Formula, Space group, Case, Theory, Remark, Surface energy [J/m²]
TiTaAl6 intermetallic, C2/m, "(010) surface, 9.5 Å film", PBE, doubtful: it includes the strain energy of another functional's geometry, 1.9
TaSi2, I4/mmm, "(001) surface, 12.3 Å film", BLYP, doubtful: it includes the strain energy of another functional's geometry, 1.2
W2MoSi6 (tungsten molybdenum silicide), C222, "(001) surface, 13.3 Å film", r2SCAN+rVV10, doubtful: it includes the strain energy of another functional's geometry, 2.4
Pb3SSe2 (100), Immm, 4.3 Å film, PBEsol, -, 0.3